First-principles data

Crystal & Symmetry & System & Functional & Remark & Result & experiment \\
\hline
Mn2NbW & Fm-3m & - & r2SCAN & - & mean density of states in a window of roughly ±0.2 eV centred on EF 0.634 states/eV per atom; average band velocity magnitude at EF 3.856 10⁵ m/s & - \\
AuO2SeTl5 & P4/mmm & - & PBEsol & - & mean density of states in a window of roughly ±0.2 eV centred on EF 0.186 states/eV per atom & - \\
full-Heusler Co2MnSi & - & +2% (111) biaxial strain, out-of-plane dimension fixed & LDA & doubtful: the average over energy may be far from the value at the Fermi level itself, and can even change the other way & mean density of states in a window of roughly ±0.2 eV centred on EF 0.341 states/eV per atom; average band velocity magnitude at EF 4.685 10⁵ m/s; spin polarization near the Fermi level 77.29 % & - \\
FeSi-type chromium monogermanide & - & 3 GPa & PBEsol & - & mean density of states in a window of roughly ±0.2 eV centred on EF 0.989 states/eV per atom; spin polarization near the Fermi level 24.01 %; maximum spin magnetic moment on a single atom 0.673 μB & - \\
BiSb3Ti2 & Fmm2 & ε_biax = +0.5% in the (001) plane & vdW-DF & - & mean density of states in a window of roughly ±0.2 eV centred on EF 0.429 states/eV per atom; ΔE vs. the undeformed cell 0.530 meV per atom; average in-plane stress (tensile positive) 0.668 GPa & - \\
O3Y2Zr & P-3m1 & - & mBEEF & - & mean density of states in a window of roughly ±0.2 eV centred on EF 0.368 states/eV per atom & - \\
IrMnZn4 & Immm & - & LDA & not the ground state & mean density of states in a window of roughly ±0.2 eV centred on EF 0.596 states/eV per atom; spin polarization near the Fermi level -48.81 %; maximum spin magnetic moment on a single atom 3.272 μB & - \\
B2 CoFe & Pm-3m & +1.6% uniaxial strain along [001] & mTASK & - & mean density of states in a window of roughly ±0.2 eV centred on EF 0.172 states/eV per atom; average band velocity magnitude at EF 10.96 10⁵ m/s; spin polarization near the Fermi level 27.84 %; maximum spin magnetic moment on a single atom 3.107 μB & unstrained CoFe (ordered CsCl type, Pm-3m): ordered moment 3.05 μB (for Fe, approximate) \\
Ga4PbSr2Zn3 & P-4m2 & uniaxially strained by +1.6% along [110] & MS2 & - & mean density of states in a window of roughly ±0.2 eV centred on EF 0.333 states/eV per atom & - \\
CoPtNi3Al3 & P4mm & - & PBEsol & - & mean density of states in a window of roughly ±0.2 eV centred on EF 0.639 states/eV per atom; Hill-averaged shear modulus GH 71.13 GPa; Young's modulus (Voigt–Reuss–Hill average) 190.6 GPa; single-crystal elastic constant C11 243.8 GPa; single-crystal elastic constant C12 163.2 GPa; single-crystal elastic constant C13 186.3 GPa & - \\
In2Zn5 & R-3m & - & PBEsol & doubtful & mean density of states in a window of roughly ±0.2 eV centred on EF 0.295 states/eV per atom & - \\
NbRu3VW & P4mm & ε_biax = +1.6% in the (001) plane & PBEsol & - & mean density of states in a window of roughly ±0.2 eV centred on EF 0.970 states/eV per atom; ΔE vs. the undeformed cell 7.095 meV per atom; average in-plane stress (tensile positive) 5.203 GPa & - \\